DFT results

1. WTa₅ (201) in C2/m: r2SCAN meta-GGA surface energy γ 2.84 J/m2
2. stannite-type SnHgCu₂Te₄ (112): r²SCAN+rVV10 surface energy γ 0.45 J/m2
3. Ag2SnTe2S in Cc, (130) surface: r2SCAN meta-GGA surface energy γ 0.25 J/m2
4. ZnPdTi₄ (102) in P4/mmm: r2SCAN meta-GGA surface energy γ 2.08 J/m2
5. MoSr₁₆Si₇O₃₂ (111) in P1: DFT (PBEsol) surface energy γ 0.82 J/m2
6. hexagonal MnSb (112̄3): r2SCAN meta-GGA surface energy γ 0.79 J/m2
7. Y₂BaO₄ (410) in Pnma: r²SCAN+rVV10 surface energy γ 1.41 J/m2
8. Nb₅Si₂As (102) in I4/mcm: r2SCAN meta-GGA surface energy γ 2.21 J/m2
9. ZnMg₈N₆ (213̄0) in P6₃/mcm: r2SCAN meta-GGA surface energy γ 1.53 J/m2
10. UCaBa₂O₆ (001) in P2₁/c: r2SCAN meta-GGA surface energy γ 0.92 J/m2
11. ZrZn2In in P4/mmm, (221) surface: r2SCAN meta-GGA surface energy γ 1.52 J/m2
12. Pd₄La₃ (022̄1) in R3̄: DFT (PBEsol) surface energy γ 1.11 J/m2
13. MoAl₆Lu₁₇O₃₆ (101) in P1: r2SCAN meta-GGA (remark: may be polar) surface energy γ 1.74 J/m2
14. Mg₂BiO₄ (210) in Fd3̄m: r2SCAN meta-GGA surface energy γ 1.04 J/m2
15. Ga₂Ir₃La (101̄0) in P6/mmm: r2SCAN meta-GGA surface energy γ 1.86 J/m2
16. Pd₂ZrCa (110) in P4/mmm: r2SCAN meta-GGA surface energy γ 1.09 J/m2
17. Be₈Cd₈Si₁₆BiAs₃₁ (11̄1) in P1: r2SCAN meta-GGA surface energy γ 0.70 J/m2
18. CrFeY₂O₆ (010) in P2₁/c: r²SCAN+U surface energy γ 1.65 J/m2
19. SnPd₂BaSb (112̄) in P2₁/m: r2SCAN meta-GGA surface energy γ 0.74 J/m2
20. Cu₄Sc₃Ge₄ (001) in Immm: r2SCAN meta-GGA surface energy γ 1.58 J/m2
21. alpha-Ta2C in P-3m1, (10-10) surface: r2SCAN meta-GGA surface energy γ 3.92 J/m2
22. Cr₂TeO₆ (100) in P4₂/mnm: r²SCAN+U surface energy γ 1.69 J/m2
23. AgGaSeS in Cc, (010) surface: r2SCAN meta-GGA surface energy γ 0.39 J/m2
24. Mn6Fe7 in P-1, (100) surface: r2SCAN meta-GGA surface energy γ 2.01 J/m2
25. Zr₂HfC₂ (001) in C2/m: r2SCAN meta-GGA surface energy γ 2.44 J/m2
26. face-centered cubic Ru (211): r2SCAN meta-GGA surface energy γ 3.05 J/m2
27. Ru₃LuB₂ (202̄1) in P6/mmm: r2SCAN meta-GGA surface energy γ 2.37 J/m2
28. Sn₃Se (111) in Pmm2: RPBE surface energy γ 0.21 J/m2
29. MgC₂₀N₂F₂₈ (001) in P1̄: r²SCAN+rVV10 surface energy γ 0.10 J/m2
30. Zn₉Cu₂Ac (312) in I4₁/amd: r2SCAN meta-GGA surface energy γ 1.34 J/m2
31. pyrite IrO₂ (100): r2SCAN meta-GGA surface energy γ 2.14 J/m2
32. Al₈In₃ScSb₁₂ (001) in P1: r2SCAN meta-GGA surface energy γ 0.66 J/m2